DFT results

* initially bare W(110), then modified (added F: 7.1 per nm²), recoil ejection of W from the surface, kick along the outward normal to the W atom, which has 10 W-W and 2 W-F bonds to the surface and lies 1.55 Å below the highest atom, 0.85 nm² cell at 0 K, one trajectory after a recoil of 11.98 eV: r2SCAN molecular dynamics polar emission angle of WF on clearing the surface 39 deg, lateral center-of-mass kinetic energy of WF upon detachment from the surface 0.26 eV, rovibrational kinetic energy of WF as it clears the surface 0.13 eV, E_kin of the slab at the instant the ejected WF clears the surface 1.25 eV, max atomic displacement (slab atoms, at the time of WF escape) 0.54 angstrom
* pristine α-Al₂O₃(0001), band of the antisymmetric Si-C stretch of CH3 bonded to Si (mixed with the rock of CH3 bonded to Si; one mode per cell) at the reacting site after the step SiMe3Cl → SiMe3* + Cl*, A_cell = 1.4 nm²: DFT (PBEsol) (remark: such values missed their lab check in r2SCAN+rVV10; other bonds also changed, which the equation doesn't show; the product may have lower forms) harmonic vibrational frequency 674 cm⁻¹
* H-saturated 4H-SiC(0001) with single-bilayer steps, reaction AlCH3(g) + H* → AlH(CH3)* (insertion in a surface bond) at a surface C atom at a step's edge, lateral cell area of 2.62 nm²: transition-state theory on HSE06-D3(BJ)//r2SCAN+rVV10 (remark: not checked against measurements; a barrierless path may exist) log10 of the gas-surface reaction rate in s⁻¹ per free site at a reactant gas pressure of 1 Torr and 1100 °C 0.1, log10 of the gas-surface reaction rate in s⁻¹ per free site at a reactant gas pressure of 1 Torr and 1350 °C 0.7, log10 of the gas-surface reaction rate in s⁻¹ per free site at a reactant gas pressure of 1 Torr and 1600 °C 1.2, log10 of the rate coefficient in s⁻¹ for crossing the barrier out of the adsorbed state at 1100 °C 7.7, log10 of the rate coefficient in s⁻¹ for crossing the barrier out of the adsorbed state at 1350 °C 8.4
* Rh(CH₂CHCH₂)₃* dissociation into Rh(CH₂CHCH₂)₂* and CH₂CHCH₂* on Rh(111) with 3.8 preadsorbed NH per nm², lateral cell area: 1.57 nm²: RPBE//rev-vdW-DF2 (remark: only an estimate, as no saddle converged; the reactant is unbound in this method, so this means little; the top lies below the separated reactants or products) energy barrier for the surface reaction from the adsorbed initial state -0.03 eV
* α-quartz SiO₂, defect pair of an As substitutional on Si and an Al substitutional on Si, most stable configuration of each charge state: hybrid DFT (HSE06) (remark: not checked against measurements) ΔE^f (q = 0, hydrostatic, ΔV/V_0 = -1.5%) 12 meV, ΔE^f (q = 0, hydrostatic, ΔV/V_0 = +1.5%) -10 meV, E_form(ε_biax = -2%) − E_form(ε_biax = 0), (001) plane, q = 0 30 meV, E_form(ε_biax = +2%) − E_form(ε_biax = 0), (001) plane, q = 0 -22 meV, change in defect formation energy at -1% strain under uniaxial stress along [100] for charge state 0, most favorable orientation -14 meV, change in defect formation energy at +1% strain under uniaxial stress along [100] for charge state 0, most favorable orientation -22 meV
* Ni(CH2CHCH2)Cp adsorbed on Ni/Si-terminated NiSi(111) precovered with 4.3 I per nm², lateral cell area: 1.16 nm²: rev-vdW-DF2 adsorbate net charge from Bader charge analysis -0.30 e, change in surface work function after adsorption -0.87 eV, ω_max of the adsorbate (harmonic) 3158 cm⁻¹
* clean Ru(10-10) surface after uptake of 1.1 Cl atoms/nm², A = 0.92 nm² per surface cell: r2SCAN+rVV10 (remark: from a provisional projection; its electronic state is in doubt; r2SCAN+rVV10's magnetism here may be an artefact) pre-modification mean ICOHP of the Ru-Ru back bonds that survive, at surface Ru that becomes bonded to 1 added Cl -1.64 eV, avg. ICOHP (Ru–Ru back bonds, intact), after modification, surface Ru bound to 1 added Cl -1.55 eV
* hydroxylated (010) surface of β-Ga₂O₃ with OH densities of 5.8 nm⁻² (terminal) and 5.8 nm⁻² (bridging), Ta atom (in C8H24N4Ta; bonded to 4 N, and to O of the surface) of the adsorbed product of the step O-H* + Ta(NMe2)5 → O-Ta(NMe2)4* + HNMe2, coverage 0.73 × 10¹⁴ cm⁻²: r2SCAN+rVV10 (remark: the product may have lower forms) minimum bond distance r_min(Ta–N) 1.99 angstrom, distance from Ta to its farthest bonded N neighbor 2.06 angstrom, r(Ta_ads–O_surf) 1.94 angstrom, height above the topmost non-hydrogen atom of the adsorbate-free surface 1.6 angstrom
* Si(111) slab with H atoms on the remaining surface sites, band of the umbrella of SiH3 bonded to Si (2 modes per cell) at the reacting site after the step Si2H6(g) → SiH3* + SiH3* (at two neighbouring top atoms (bare Si and bare Si)), A_cell = 1.2 nm²: r2SCAN+rVV10 (remark: the product may have lower forms) harmonic band position averaged over modes with intensities as weights 870 cm⁻¹, harmonic vibrational frequency upon H-to-D isotopic substitution 645 cm⁻¹
* reaction Al(N(CH3)2)2(Cp)* → Al(N(CH3)2)(Cp)* + N(CH3)2* on Al/Cu-terminated η2-CuAl(001) (axes b < c < a): harmonic transition-state theory on RPBE//rev-vdW-DF2 common logarithm of the rate constant of the back reaction in s⁻¹ per site, at 300 °C and unit coverages 8.4, log10 of the probability of reaction per surface impingement from the gas at 300 °C -1.4
* substrate-free cubic CeO₂ film (Fm-3m fluorite phase, (100) orientation, 6 cation layers), with 3 adsorbed HF per face in a 29 Å² surface unit cell: r2SCAN+rVV10 (remark: not checked against measurements) mean surface M–(μ_2-F) bond distance 2.31 angstrom, Bader partial charge averaged over surface fluorine atoms bridging 2 cations -0.72 e, average metal–OH bond length of surface μ_2-OH 2.26 angstrom, mean net Bader charge of OH bridging 2 cations at the surface -0.54 e, average charge from Bader analysis for surface H₂O not attached to any cation 0.05 e
* (111) CaF₂, ligand transfer F* + SiHCl(CH3)2 → Cl* + SiHF(CH3)2, which hands Cl to a top Ca atom (originally bonded to 7 F), A = 1.52 nm² per surface cell: transition-state theory on r2SCAN+rVV10 (remark: this method missed its lab check on barriers; a barrierless path may exist; a lower path may exist) log10 of the rate of passing over the activation barrier in s⁻¹ per available site, gas reactant at 1 Torr, 150 °C -2.3, log10 of the rate of passing over the activation barrier in s⁻¹ per available site, gas reactant at 1 Torr, 250 °C -1.8, log10 of the rate of passing over the activation barrier in s⁻¹ per available site, gas reactant at 1 Torr, 350 °C -1.4, log10 of the unimolecular rate constant in s⁻¹ at 150 °C, adsorbed state to transition state 4.7, log10 of the unimolecular rate constant in s⁻¹ at 250 °C, adsorbed state to transition state 6.0, log10 of the unimolecular rate constant in s⁻¹ at 350 °C, adsorbed state to transition state 6.9